[one-shot HSE06 on r2SCAN+rVV10 orbitals and geometries] isolated slab with 4 metal-atom layers built from bulk ferroelectric Pca21 Hf0.5Zr0.5O2 in the (111) orientation, polar axis c, Hf and Zr in alternate planes, bare (remark: not checked against measurements; includes the effect of the field from its faces' net charge): surface excess energy per unit area relative to the parent crystal, averaged over both sides = 1.269 J/m2, energy difference E − Em (m: bulk monoclinic P21/c phase) = 515.5 meV per cation
[r2SCAN+rVV10] isolated slab with 8 metal-atom layers built from bulk ferroelectric Pca21 HfO2 in the (011) orientation, polar axis c, with 1 HF taken up on each face per 37 Å² cell (remark: not checked against measurements; includes the effect of the field from its faces' net charge; it may have no barrier to the lower form; only metastable): slab energy in excess of the bulk crystal and free HF at 0 K, divided by the total area of both surfaces = 0.987 J/m2, E − E_ref (ref.: bulk monoclinic P21/c with isolated HF at 0 K) = 330.9 meV per cation, E − E_min (E_min: lowest energy found for this film) = 29 meV per cation